First-principles data

Task: estimate the transition-state theory on optB88-vdW//r2SCAN+rVV10 result for the reaction Hf(MeCp)2Me2 → Hf(MeCp)2Me* + Me* (Hf(MeCp)2Me2 = dimethylbis(methylcyclopentadienyl)hafnium) at a full inhibitor layer of aniline (bound by aniline → C6H6N* + ½ H2; 5.4 per nm²) on bare Cu(111) (1.48 nm² cell, gas at 10 Pa) (remark: not checked against measurements; a higher saddle may lie on the way; a surface atom is drawn up, over an unknown barrier; from a constrained structure, not a true saddle; with estimated vibrations).
Answer: log10 of the rate constant from the adsorbed state in s⁻¹ at 250 °C -13.7

Q: What does transition-state theory on rev-vdW-DF2//r2SCAN+rVV10 give for the reaction [C6H6N]* + Ru(tmm)(CO)3 → [C6H6N]Ru(tmm)(CO)2* + CO (Ru(tmm)(CO)3 = tricarbonyl(trimethylenemethane)ruthenium) at a full inhibitor layer of aniline (bound by aniline → C6H6N* + H*; 2.7 per nm²), less one molecule per cell, on bare a-Al₂O₃ (1.11 nm² cell, gas at 10 Pa) (remark: not checked against measurements; from a constrained structure, not a true saddle; one patch of a glass that a learned potential made; with estimated vibrations)?
A: The log10 of the rate constant from the adsorbed state in s⁻¹ at 250 °C is -11.2.

Task: estimate the transition-state theory on HSE06-D3(BJ)//r2SCAN+rVV10 result for the reaction O-[C3H9Si]* + Ru(EtCp)2 → O-Ru(EtCp)* + [C3H9Si]EtCp (Ru(EtCp)2 = bis(ethylcyclopentadienyl)ruthenium) at a full inhibitor layer of (dimethylamino)trimethylsilane (bound by SiMe3(NMe2) + H* → SiC3H9* + C2H7N; 3.3 per nm²) on Si₀.₅Ge₀.₅(100) with Si–Ge dimers each carrying OH on the Si and H on the Ge, the OH alternating sides along the row (1.22 nm² cell, gas at 10 Pa) (remark: not checked against measurements; from a constrained structure, not a true saddle; one random arrangement of the alloy; with estimated vibrations).
Answer: log10 of the rate constant from the adsorbed state in s⁻¹ at 250 °C -53.3

Task: estimate the transition-state theory on HSE06-D3(BJ)//r2SCAN+rVV10 result for the reaction [C6H6N]* + Ru(tmm)(CO)3 → [C6H6N]Ru(tmm)(CO)2* + CO (Ru(tmm)(CO)3 = tricarbonyl(trimethylenemethane)ruthenium) at a full inhibitor layer of aniline (bound by aniline → C6H6N* + H*; 1.7 per nm²), less one molecule per cell, on bare amorphous HfO2 (1.19 nm² cell, gas at 10 Pa) (remark: not checked against measurements; an unconfirmed saddle; one patch of a glass that a learned potential made; the reference layer relaxed to a lower form; with estimated vibrations).
Answer: log10 of the rate constant from the adsorbed state in s⁻¹ at 250 °C -3.2

Q: What does transition-state theory on rev-vdW-DF2//r2SCAN+rVV10 give for the reaction Ru(EtCp)2 → Ru(EtCp)* + EtCp* (Ru(EtCp)2 = bis(ethylcyclopentadienyl)ruthenium) at a full inhibitor layer of bis(dimethylamino)dimethylsilane (bound by SiMe2(NMe2)2 → SiC6H17N2* + ½ H2; 0.7 per nm²) on bare Co(0001) (1.47 nm² cell, gas at 10 Pa) (remark: not checked against measurements; from a constrained structure, not a true saddle; the inhibitors move aside, over an unknown barrier; with estimated vibrations)?
A: The log10 of the rate constant from the adsorbed state in s⁻¹ at 250 °C is 10.4.

Task: estimate the transition-state theory on optB88-vdW//r2SCAN+rVV10 result for the reaction O-H* + Ru(EtCp)(dmpd) → O-Ru(EtCp)* + Hdmpd (Ru(EtCp)(dmpd) = (2,4-dimethylpentadienyl)(ethylcyclopentadienyl)ruthenium) at a full inhibitor layer of (dimethylamino)trimethylsilane (bound by SiMe3(NMe2) + H* → SiC3H9* + C2H7N; 2.8 per nm²), less one molecule per cell, on amorphous SiO₂ with 4.1×10¹⁴ OH/cm² (1.45 nm² cell, gas at 10 Pa) (remark: not checked against measurements; from a constrained structure, not a true saddle; one patch of a glass that a learned potential made; the slab has a lower form; the top may be a constrained point on the way into the layer; with estimated vibrations).
Answer: log10 of the rate constant from the adsorbed state in s⁻¹ at 250 °C -4.3, log10(k_rev/s⁻¹) at 250 °C 2.9 and log10 of the reactive uptake coefficient at 250 °C -14.2

Task: estimate the transition-state theory on optB88-vdW//r2SCAN+rVV10 result for the reaction MoCl5 → MoCl5* (between the inhibitors) at a full inhibitor layer of C6H6 (bound by C6H6 → C6H5* + ½ H2; 2.7 per nm²) on bare tungsten(110) (1.48 nm² cell, gas at 10 Pa) (remark: not checked against measurements; each molecule is taken to wait as the bound ion; from a constrained structure, not a true saddle; the adsorbed precursor is ionized, so this holds only at about one per cell; the inhibitors move aside, over an unknown barrier; the top may be a constrained point on the way into the layer; the top may be too high; with estimated vibrations).
Answer: log10 of the rate constant from the adsorbed state in s⁻¹ at 400 °C -1.2

Task: estimate the transition-state theory on rev-vdW-DF2//r2SCAN+rVV10 result for the reaction [C8H20NSi]* + HfCp(NMe2)3 → NMe2* + [C8H20NSi]Hf(C5H5)(NMe2)2* (HfCp(NMe2)3 = (cyclopentadienyl)tris(dimethylamido)hafnium) at a full inhibitor layer of butyl(dimethylamino)dimethylsilane (bound by SiMe2(nBu)(NMe2) → SiC8H20N* + ½ H2; 1.9 per nm²) on bare Ru(0001) (1.57 nm² cell, gas at 10 Pa) (remark: not checked against measurements; from a constrained structure, not a true saddle; with estimated vibrations).
Answer: log10 of the rate constant from the adsorbed state in s⁻¹ at 250 °C -19.3

Task: estimate the transition-state theory on rev-vdW-DF2//r2SCAN+rVV10 result for the reaction O-H* + RuO4 → O-RuO3(OH)* on hexagonal-phase La₂O₃(0001) hydroxylated to 10.0 OH groups/nm² (1.20 nm² cell, gas at 10 Pa) (remark: this method missed its lab check on sticking probabilities; an electron probably moves on adsorption; its electronic state is in doubt; the slab has a lower form; the surface has many forms, and lower ones may exist; with estimated vibrations).
Answer: log10 of the rate constant from the adsorbed state in s⁻¹ at 250 °C 7.8

Q: What does transition-state theory on optB88-vdW//r2SCAN+rVV10 give for the reaction Ru(tmm)(CO)3 → Ru(tmm)(CO)2* + CO (Ru(tmm)(CO)3 = tricarbonyl(trimethylenemethane)ruthenium) at a full inhibitor layer of aniline (bound by aniline + OH* → C6H6N* + H2O; 3.6 per nm²), less one molecule per cell, on wurtzite-type CoO(0001) surface with a bridging OH coverage of 5.7 nm⁻² (model of the native oxide of Co) (1.40 nm² cell, gas at 10 Pa) (remark: not checked against measurements; from a constrained structure, not a true saddle; this method nearly closes the oxide's gap; with estimated vibrations)?
A: The log10 of the rate constant from the adsorbed state in s⁻¹ at 250 °C is 3.0.

Q: What does transition-state theory on HSE06-D3(BJ)//r2SCAN+rVV10 give for the reaction MoCl5 → MoCl4* + Cl* at a full inhibitor layer of (dimethylamino)trimethylsilane (bound by SiMe3(NMe2) + H* → SiC3H9* + C2H7N; 2.7 per nm²), less one molecule per cell, on amorphous MoO₃ slab with a surface OH density of 4.1 per nm², modeling the native oxide on molybdenum (1.46 nm² cell, gas at 10 Pa) (remark: not checked against measurements; a structure isn't fully relaxed; a surface atom is drawn up, over an unknown barrier; from a constrained structure, not a true saddle; one patch of a glass that a learned potential made; with estimated vibrations)?
A: The log10 of the rate constant from the adsorbed state in s⁻¹ at 400 °C is 3.8.

Task: estimate the transition-state theory on ωB97M-V//r2SCAN+rVV10 result for the reaction Mo(CO)2(NO)* + H2 → MoH(CO)2(NO)* + H* (with that H on an atom that held the fragment) on β-Si3N4(0001) with 6.0 OH and 6.0 NH per nm², carrying the product of O-H* + Mo(MeCp)(CO)2(NO) → O-Mo(CO)2(NO)* + MeCpH (1.50 nm² cell, gas at 10 Pa) (remark: not checked against measurements; the precursor's own reaction is doubtful; the slab has a lower form; with estimated vibrations).
Answer: log10 of the rate constant from the adsorbed state in s⁻¹ at 250 °C 2.0

Task: estimate the transition-state theory on rev-vdW-DF2//r2SCAN+rVV10 result for the reaction [C3H7O]* + Ru(tmm)(CO)3 → [C3H7O]Ru(tmm)(CO)2* + CO (Ru(tmm)(CO)3 = tricarbonyl(trimethylenemethane)ruthenium) at a full inhibitor layer of isopropanol (bound by iPrOH → C3H7O* + ½ H2; 5.0 per nm²), less one molecule per cell, on bare TiN(100) surface (1.78 nm² cell, gas at 10 Pa) (remark: not checked against measurements; from a constrained structure, not a true saddle; its electronic state is in doubt; other bonds change too; with estimated vibrations).
Answer: log10 of the rate constant from the adsorbed state in s⁻¹ at 250 °C -24.7

Q: What does transition-state theory on HSE06-D3(BJ)//r2SCAN+rVV10 give for the reaction Hf(NMe2)4 → Hf(NMe2)3* + NMe2* (Hf(NMe2)4 = tetrakis(dimethylamido)hafnium) at a full inhibitor layer of butanethiol (bound by BuSH + OH* → C4H9S* + H2O; 5.5 per nm²) on (0001)-oriented wurtzite ZnO with a hydroxyl-terminated surface carrying 5.6 bridged OH groups/nm² (1.44 nm² cell, gas at 10 Pa) (remark: not checked against measurements; from a constrained structure, not a true saddle; the polar slab has an unscreened field; with estimated vibrations)?
A: The log10 of the rate constant from the adsorbed state in s⁻¹ at 250 °C is -88.4.

Q: What does transition-state theory on optB88-vdW//r2SCAN+rVV10 give for the reaction Mo(CO)3(cht·H)* + H2 → Mo(CO)2(cht·H)(H2)* + CO on amorphous WO3 with 4.1 OH per nm² (a model of tungsten's native oxide), carrying the product of O-H* + Mo(cht)(CO)3 → O-Mo(CO)3(cht·H)* (1.46 nm² cell, gas at 10 Pa) (remark: not checked against measurements; one patch of a glass that a learned potential made; the precursor's own reaction is doubtful; with estimated vibrations)?
A: The log10 of the rate constant from the adsorbed state in s⁻¹ at 250 °C is -1.9.

Q: What does transition-state theory on optB88-vdW//r2SCAN+rVV10 give for the reaction O-H* + RuCp2 → O-Ru(C5H5)* + CpH (RuCp2 = bis(cyclopentadienyl)ruthenium) on amorphous InGaZnO₄ with 6.9×10¹⁴ OH/cm² (1.16 nm² cell, gas at 10 Pa) (remark: r2SCAN+rVV10 missed its lab check on sticking probabilities; one patch of a glass that a learned potential made; the slab has a lower form; with estimated vibrations)?
A: The log10 of the rate constant from the adsorbed state in s⁻¹ at 250 °C is -4.6.

Task: estimate the transition-state theory on r2SCAN+rVV10 result for the reaction Hf(NMe2)4 → C8H23HfN4* + H* (by C-H scission; Hf(NMe2)4 = tetrakis(dimethylamido)hafnium) at a full inhibitor layer of butanal (bound by butanal → C4H7O* + H*; 3.8 per nm²), less one molecule per cell, on bare C54-TiSi2(001) (1.57 nm² cell, gas at 10 Pa) (remark: not checked against measurements; the inhibitors move aside, over an unknown barrier; the slab has a lower form; with estimated vibrations).
Answer: log10 of the rate constant from the adsorbed state in s⁻¹ at 250 °C -3.7 and log10 of the reactive uptake coefficient at 250 °C -13.2

Task: estimate the transition-state theory on rev-vdW-DF2//r2SCAN+rVV10 result for the reaction BuSH → SBu* + H* (by S-H scission, with the H going to the surface's N; BuSH = butanethiol) on clean c-TaN(100), distorted (1.54 nm² cell, gas at 10 Pa) (remark: this method missed its lab check on sticking probabilities; a structure isn't fully relaxed; its electronic state is in doubt; the ideal slab's distortion is peculiar to this cell; with estimated vibrations).
Answer: log10 of the rate constant from the adsorbed state in s⁻¹ at 250 °C 9.9

Q: What does transition-state theory on rev-vdW-DF2//r2SCAN+rVV10 give for the reaction Hf(NEtMe)4 → C12H31HfN4* + H* (by C-H scission; Hf(NEtMe)4 = tetrakis(ethylmethylamido)hafnium) on disordered RuO₂ layer on Ru(0001), with 3.8 OH per nm² (a model of ruthenium's native oxide) (1.57 nm² cell, gas at 10 Pa) (remark: this method missed its lab check on sticking probabilities; a lower, reacted state exists; a structure isn't fully relaxed; includes a change of the surface's moments; includes a rearrangement of the surface; its electronic state is in doubt; one patch of a glass that a learned potential made)?
A: The log10 of the rate constant from the adsorbed state in s⁻¹ at 250 °C is 12.4.

Q: What does transition-state theory on optB88-vdW//r2SCAN+rVV10 give for the reaction Ru(acac)2(CO)2 → Ru(acac)(CO)2* + acac* (opening one of the surface's Si-Si bonds; Ru(acac)2(CO)2 = bis(acetylacetonato)dicarbonylruthenium) on dimerized Si(100)-(2×1) surface saturated with one H atom per dimer atom (2.36 nm² cell, gas at 10 Pa) (remark: r2SCAN+rVV10 missed its lab check on sticking probabilities; a higher saddle may lie on the way; a lower path may exist; the saddle may be that of another motion; with estimated vibrations)?
A: The log10 of the rate constant from the adsorbed state in s⁻¹ at 250 °C is -2.0.

Q: What does transition-state theory on optB88-vdW//r2SCAN+rVV10 give for the reaction O-[C3H9Si]* + MoO2Cl2 → O-MoO2Cl* + [C3H9Si]Cl at a full inhibitor layer of (dimethylamino)trimethylsilane (bound by SiMe3(NMe2) + H* → SiC3H9* + C2H7N; 2.3 per nm²) on hydroxylated rutile SnO₂(110), with 4.7 terminal OH and 4.7 bridging OH per nm² (1.29 nm² cell, gas at 10 Pa) (remark: not checked against measurements; an unconfirmed saddle; sensitive to the slab's thickness; with estimated vibrations)?
A: The log10 of the rate constant from the adsorbed state in s⁻¹ at 400 °C is -4.4.

Q: What does transition-state theory on ωB97M-V//r2SCAN+rVV10 give for the reaction Ge-H* + PH2(tBu) → Ge-tBu* + PH3 (PH2(tBu) = (tert-butyl)phosphine) on dimerized Ge(100)-(2×1) surface saturated with one H atom per dimer atom (1.28 nm² cell, gas at 10 Pa) (remark: r2SCAN+rVV10 missed its lab check on sticking probabilities; from a constrained structure, not a true saddle; with estimated vibrations)?
A: The log10 of the rate constant from the adsorbed state in s⁻¹ at 250 °C is -12.9.